| crystal | case | method | remark | energy relative to the wurtzite phase [meV per formula unit] |
|---|---|---|---|---|
| zincblende Zn₀.₆₇Mg₀.₃₃O with 4.17% Ca cation substitution | stress-free, one quasi-random Zn30Mg16Ca2O48 cell | HSE06 on r²SCAN+rVV10 geometries | not checked against measurements | 35.3 |
| sphalerite-structure GaN:(Be,Si) with 25 at.% Be and 25 at.% Si relative to all cations | stress-free, one quasi-random Ga24Be12Si12N48 cell | HSE06 on r²SCAN+rVV10 geometries | not checked against measurements | -11.1 |
| zinc blende AlN with Dy on 25% of the cation sites | stress-free, one quasi-random Al36Dy12N48 cell | DFT (LDA) | not checked against measurements | 105.9 |
| rock salt ZnO with Se on 8.33% of the anion sites | stress-free, Zn48O44Se4 cell | DFT (LDA) | the same calculation in r2SCAN+rVV10 missed its lab check | 287.7 |